Computed values

W2SSe3 [P-3m1], P-3m1 configuration, 5% heteroatomic pairs by SCAN (remark: doubtful: it includes the strain energy of another functional's geometry) -> energy difference ΔE with respect to the P-3m1 arrangement having 20% dissimilar-atom pairs 0.099 meV per atom